First-principles data

KB₆ (space group Pm3̄m) / r²SCAN / calculated band gap: 0.00 eV
Na₃WO₄Cl (space group P4/nmm) / PBE / net moment: 0.00 μB per atom
Ba₇Mn₂O₉ (space group P1̄) / r2SCAN+U / volume: 19.2 Å³ per atom
Cs10Cu9Cl20 (space group P-1) / r²SCAN (remark: the magnetic order is undecided) / largest atomic moment: 0.35 μB / magnetisation: 0.01 T / lead of parallel spins over the best other order: 0.0 meV per magnetic atom
V₂OSe₂ (space group I4/mmm) / r²SCAN / volume: 19.2 Å³ per atom
RaBa₂ScS₄F (space group I4/mcm) / r²SCAN / volume: 27.7 Å³ per atom
Sr₂Cd₃I₁₀ (space group C2/m) / HSE06+D3 / energy of formation: -1.15 eV per atom
Cu2FeVO4 (space group C2/m) / r2SCAN+U / lead of parallel spins with both orders on one structure: -14.5 meV per magnetic atom / change of the lead of parallel spins for each 1% more volume: 1.69 meV per magnetic atom / excess volume of parallel spins over the opposed order: 0.39 % / size of the moments with parallel spins over that in the opposed order: 1.02 / share of the antiparallel order's lead that 1% more volume takes away: 11.7 % / lead of the antiparallel order, with both orders on one structure: 14 meV per magnetic atom
NaYSF₂ (space group P4mm) / r²SCAN / density: 3.39 g/cm³ / cohesive energy: 5.16 eV/atom
CsFeSe₂ (space group I4̄2d) / r2SCAN+rVV10 / net moment: 0.00 μB per atom
LiZn2AlS4 (space group I-42m) / PBE0 / band gap by PBE0: 4.81 eV
TmNiB₂ (space group Pnma) / PBE / shear modulus: 96 GPa / Young's modulus: 239 GPa
Co₂InSe₄ (space group Pmn2₁) / r²SCAN / energy of formation: -0.35 eV per atom
ScVC2 (space group R-3m), no spin / r²SCAN / volume: 10.4 Å³ per atom
CsCoS₂ (space group Cmce) / r²SCAN / net moment: 0.00 μB per atom
Mg₁₇Al₁₂ (space group I4̄3m) / r²SCAN / net moment: 0.00 μB per atom
K₄Ra₂SnAs₄ (space group Pna2₁) / r2SCAN+rVV10 / net moment: 0.00 μB per atom
LaAuSi (space group I4₁md) / r²SCAN / net moment: 0.00 μB per atom
Na5Al2OsO8 (space group C2/m) / r²SCAN / net moment: 0.00 μB per atom
Rb₂ZnI₄ (space group P2₁/m) / HSEsol / calculated band gap: 4.17 eV
LaIr₂P₂ (space group P4/nmm) / r²SCAN / density: 11.44 g/cm³ / states at Fermi level: 0.36 per eV per atom
LaNiPdP₂ (space group I4̄m2), no spin / r²SCAN / bulk modulus: 134 GPa
H₂SiO₂ (space group P4₃32) / G₀W₀@r2SCAN / calculated excess of the least direct gap over the band gap by G0W0, before the exciton: 0.00 eV
Y₃Mg₃Ga₂Si (space group P6̄2m) / r²SCAN / density: 4.19 g/cm³ / energy above competing phases: 66 meV/atom / cohesive energy: 3.63 eV/atom / states at Fermi level: 0.61 per eV per atom